## LiTi₂O₄ (lithium titanium oxide) [P2/m]
r²SCAN+U results
solar absorptivity of the opaque material: 84 %
luminous transmittance T_lum for a 10 nm thin film: 94 %
width of the hyperbolic frequency range: 0.00 eV
absorptive part ε_2 of the interband dielectric function averaged from 800 to 2500 nm: 4.8